Computed values

amorphous gallium zinc oxide with an atomic Ga:Zn ratio of 1:5, metal atom (of those within 4 Å) whose 1s level changes most at interstitial H (charge +1) by r²SCAN (remark: such values missed their lab check; a learned potential made the glass; some sites include a lasting rearrangement of the glass) => largest magnitude of the ⁷¹Ga quadrupole coupling constant C_Q over 6 sites where the metal is Ga 23.3 MHz, 1σ width of the distribution of ⁷¹Ga quadrupolar coupling magnitudes C_Q over 6 sites where that atom is gallium 3.1 MHz